Simulation summary

Within r2SCAN+rVV10, a 6-atom Pd cluster on monolayer MoS2 (lowest heaped or upright form) is found to have a shortest intracluster Pd–Pd distance of 2.57 angstrom, a shortest bond length to surface S of 2.24 angstrom, a net atomic charge summed over the cluster, Bader method of 0.56 e, a Hirshfeld-partitioned net spin moment on the supported cluster of 0.0 μ_B and a binding energy of the cluster to the surface, relative to the free cluster in the same frozen geometry (positive if bound) of 6.85 eV.
a 2-atom Pd cluster on hydroxylated α-Al2O3(0001), with 15.3 bridging OH per nm² (lowest heaped or upright form) was studied in r2SCAN+rVV10, where its shortest intracluster Pd–Pd distance equals 2.44 angstrom, its shortest bond length to surface O equals 2.22 angstrom, its net atomic charge summed over the cluster, Bader method equals -0.06 e, its Hirshfeld-partitioned net spin moment on the supported cluster equals 1.8 μ_B and its binding energy of the cluster to the surface, relative to the free cluster in the same frozen geometry (positive if bound) equals 1.31 eV.